Computed values

[binary-encounter-Bethe (BEB) theory on G0W0 levels//ωB97X-D3(BJ)] gaseous ZrMeF, name: fluoro(methyl)zirconium (remark: not checked against measurements; a ground state's spin is unsure): Maxwellian-averaged ionization rate coefficient at an electron temperature of 2 eV = 1.2e-15 m³/s, Maxwellian-averaged ionization rate coefficient at an electron temperature of 3 eV = 5.8e-15 m³/s, Maxwellian-averaged ionization rate coefficient at an electron temperature of 5 eV = 2.4e-14 m³/s, Maxwellian-averaged ionization rate coefficient at an electron temperature of 10 eV = 9.3e-14 m³/s
[RPBE//rev-vdW-DF2] the reaction O2* → 2 O* on Rh(211) precovered with 2.8 CH2CHCH2 per nm², 1.07 nm² cell (remark: not checked against measurements; the layer rearranges into a higher form than its reference, and a lower one may exist): energy change of the surface reaction, each species adsorbed on its own = -1.71 eV